[DFT-r2SCAN] CsKO8BrCl (R3m, no. 160): volume = 18 Å³ per atom
[DFT-PBEsol] Mg4SnTe5 (Imm2, no. 44): volume = 35 Å³ per atom
[MACE-MPA-0 (machine-learned potential)] Ca2PtRhSi2 (P2_1/m, no. 11) (remark: doubtful: it relaxed to a cell whose proportions differ from the given one's by over 8%): volume = 20 Å³ per atom
[DFT-r2SCAN] Ba2Sr2SeTe3 (Cmmm): volume = 39 Å³ per atom
[PET-OMat-S+D3(BJ) (machine-learned potential)] BiScTe3 (R3m, no. 160): volume = 30 Å³ per atom
[SevenNet-0 (machine-learned potential)] ZrTi2Co6P6 (Fmmm, no. 69): volume = 12 Å³ per atom
[DFT (LDA)] UFeAs2 (P4/nmm, no. 129) (remark: doubtful): volume = 16 Å³ per atom
[PET-OMat-S (machine-learned potential)] AgZnAlTe3 (P1, no. 1): volume = 31 Å³ per atom
[DFT-PBEsol] MgMn2Rh3 (P4/mmm, no. 123): volume = 14 Å³ per atom
[SevenNet-l3i5 (machine-learned potential)] ilmenite-type zinc metastannate (R-3, no. 148): volume = 12 Å³ per atom
[DFT-PBEsol] Cd2SeTe (Pmc2_1, no. 26): volume = 31 Å³ per atom
[DFT-r2SCAN] La5In3 (I4/mcm, no. 140): volume = 33 Å³ per atom
[DFT-PBEsol] ScCo6Ge4Si2 (P6/mmm, no. 191): volume = 12 Å³ per atom
[DFT-r2SCAN] Sr2Pt2Al3 (C2/m, no. 12): volume = 22 Å³ per atom
[DFT-PBEsol] In3Te (P4/mmm, no. 123): volume = 27 Å³ per atom
[DFT-r2SCAN] InAlGa3Sb5 (Cm, no. 8): volume = 30 Å³ per atom
[DFT-r2SCAN] PdAuIn4 (P4/mmm, no. 123): volume = 23 Å³ per atom
[DFT-HSE06] TaMoRuRh5 (Amm2, no. 38): volume = 14 Å³ per atom
[PET-MAD-S 1.6 (machine-learned potential)] ThPt2 (I4/mmm, no. 139): volume = 21 Å³ per atom
[DFT-PBEsol] Zr2IrGa3 (R-3m, no. 166): volume = 16 Å³ per atom
[PET-OMAD-S (machine-learned potential)] NbW2 (Cmmm): volume = 16 Å³ per atom
[DFT-r2SCAN] Ir4Ni4Pd (I4/mmm): volume = 13 Å³ per atom
[PET-OMAD-S (machine-learned potential)] In2GaBP4 (Pmm2, no. 25): volume = 20 Å³ per atom
[DFT-HSE06] In2Al3As4Sb (Imm2): volume = 26 Å³ per atom